formula & space group & theory & result & observed \\
\hline
tetragonal AlNi$_2$Ti$_2$Sb & #122 & DFT-r2SCAN & m*$_{DOS}$ (electrons) 1.6 m₀; effective DOS N$_c$ (T = 300 K) 5.1e+19 per cm³; splitting between the lowest and second-lowest conduction bands 0.00 eV; effective hole mass 2.3 m₀; m$_{dh}$* 10 m₀; effective density of states in the valence band at 300 K 8.2e+20 per cm³ & - \\
CaPd2Bi & Pmmn & DFT-r2SCAN & DOS at E$_F$ with SOC 0.46 per eV per atom & - \\
tetragonal In$_8$PtSc$_2$ & #123 & DFT-r2SCAN & 3d-projected local density of states at the Fermi level per eV per scandium atom 0.64; 5d-projected local density of states at the Fermi level per eV per platinum atom 0.19; 5s-projected local density of states at the Fermi level per eV per indium atom 0.10; 5p-projected local density of states at the Fermi level per eV per indium atom 0.22 & - \\
trigonal PdBiSe & #156 & DFT-r2SCAN & theoretical band gap in the presence of spin-orbit coupling 0.00 eV & PdBiSe (C2): band gap = 0 eV (a metal, no gap) \\
Ni5GaS & P4/mmm & DFT-r2SCAN & E$_f$ -0.30 eV/atom & - \\
LaNi12 & I4/mmm & DFT-r2SCAN & total magnetic moment per atom 0.54 μB per atom & - \\
orthorhombic Sr$_2$AsO$_4$Br & #57 & DFT-r2SCAN & mean Bader basin volume V$_{Bader}$ of Sr 17.4 Å^3; mean Bader basin volume V$_{Bader}$ of As 7.6 Å^3; mean Bader basin volume V$_{Bader}$ of O 15.7 Å^3; mean Bader basin volume V$_{Bader}$ of Br 36.9 Å^3 & - \\
monoclinic CrMn$_7$O$_{16}$ & #10 & r2SCAN+U & magnetization 1.01 T & - \\